DFT results

## gas-phase reaction Rh(thd)(C2H4)2 → Rh(thd)(C2H4) + C2H4, thd: 2,2,6,6-tetramethyl-3,5-heptanedionato
a collision-limit estimate on r2SCAN-D4//PBE0-D3(BJ) results
remark: not checked against measurements
log10 of an upper bound on the high-pressure rate constant in s⁻¹ (200 °C): -1.7
log10 of an upper bound on the high-pressure rate constant in s⁻¹ (300 °C): 2.0
log10 of an upper bound on the high-pressure rate constant in s⁻¹ (400 °C): 4.5

## gas-phase reaction Hf(NMe2)(OH)3 → Hf(NMe2)(OH)2 + OH
a collision-limit estimate on r2SCAN-D4//PBE0-D3(BJ) results
remark: not checked against measurements
log10 of an upper bound on the high-pressure rate constant in s⁻¹ (200 °C): -40.7
log10 of an upper bound on the high-pressure rate constant in s⁻¹ (300 °C): -30.7
log10 of an upper bound on the high-pressure rate constant in s⁻¹ (400 °C): -23.7

## gas-phase reaction ZnCpMe → ZnMe + Cp
a collision-limit estimate on ωB97M-V//PBE0-D3(BJ) results
remark: not checked against measurements; unsure, as CCSD(T) disagrees
log10 of an upper bound on the high-pressure rate constant in s⁻¹ (200 °C): -13.9
log10 of an upper bound on the high-pressure rate constant in s⁻¹ (300 °C): -8.0
log10 of an upper bound on the high-pressure rate constant in s⁻¹ (400 °C): -3.9

## gas-phase reaction Ca(acnac)2 → Ca(acnac) + acnac, acnac: 4-methylamino-3-penten-2-onato
a collision-limit estimate on ωB97M-V//PBE0-D3(BJ) results
remark: not checked against measurements
log10 of an upper bound on the high-pressure rate constant in s⁻¹ (200 °C): -32.0
log10 of an upper bound on the high-pressure rate constant in s⁻¹ (300 °C): -22.9
log10 of an upper bound on the high-pressure rate constant in s⁻¹ (400 °C): -16.5